Task: estimate the GGA-PBEsol result for orthorhombic Pt2IrGe [#69].
Answer: density 18.48 g/cm³, mean distance to the nearest neighbour 2.532 Å, lattice constant a 7.538 Å, lattice constant b 7.799 Å, lattice constant c 8.008 Å and mean distance from the Ir site to its 2 nearest neighbours 2.461 Å

Task: estimate the SOGGA result for trigonal Ba2H3Br [#164].
Answer: static permittivity 10.6

Q: What does HSE06 give for orthorhombic CaGaAlS4 [#63]?
A: The computed band gap is 2.81 eV.

Q: What does HSE06 give for monoclinic SrCaMgTeO6 [#8] (remark: doubtful: it includes the strain energy of another functional's geometry)?
A: The energy of mixing from Sr2MgTeO6 and Ca2MgTeO6 in the C2/m structure is 9.185 meV/atom.

Q: What does HSE06 give for monoclinic CdSnSTe [#8]?
A: The energy of formation is -0.38 eV per atom.

Task: estimate the PET-OMAD-S+D3(BJ) (machine-learned potential) result for rhombohedral BiAlSb2S6 [#160] (remark: without LO-TO splitting).
Answer: top optical phonon 380 cm⁻¹

Q: What does rVV10 give for rhombohedral CuSnGe2O6 [#146]?
A: The bulk modulus is 89 GPa.

Task: estimate the r²SCAN result for rhombohedral YB [#166].
Answer: volume 17.2 Å³ per atom

Task: estimate the r2SCAN-L result for ZrTa2GaC2 [P63mc].
Answer: density of states within about 0.4 eV of the Fermi level 0.317 states/eV per atom

Q: What does r²SCAN give for tetragonal Sc3Pd2Au [#123] (at the lattice parameters of Sc3Pd2Ni)?
A: The density of states within about 0.2 eV of the Fermi level is 0.635 states/eV per atom, the Drude plasma energy (mean over directions) is 6.329 eV, the Drude plasma energy (in the basal plane) is 6.517 eV, the Drude plasma energy (along c) is 5.936 eV, the resistivity times mean free path, ρλ (mean over directions) is 8.261 10⁻¹⁶ Ω m² and the resistivity times mean free path, ρλ (in the basal plane) is 7.918 10⁻¹⁶ Ω m².

Q: What does HSE06 give for monoclinic WRuN [#10]?
A: The density of states within about 0.2 eV of the Fermi level is 0.372 states/eV per atom.

Q: What does r²SCAN give for monoclinic Sc2CuAl3 [#8] (at the lattice parameters of Y2CuAl3)?
A: The computed band gap is 0.00 eV.